DFT results

compound, system, functional, remark, shortest Hf–O bond length [angstrom], longest Hf–O bond length [angstrom], shortest Hf–F bond length [angstrom], longest Hf–F bond length [angstrom], surface–adsorbate Hf–O bond length [angstrom]
fluorinated monoclinic HfO2(-111) with a surface F density of 18.3 × 10¹⁴ cm⁻², "surface Hf atom (bonded to 3 O and 4 F, and to O of the adsorbate; 2.1 Å below the adsorbate-free surface's top heavy atom) beside intact adsorbed CoCp(CO)2, coverage = 0.76/nm2", r2SCAN+rVV10, "the surface is metastable, as it has a lower form; a bond of the surface opens", 1.95, 2.24, 2.04, 2.43, 2.32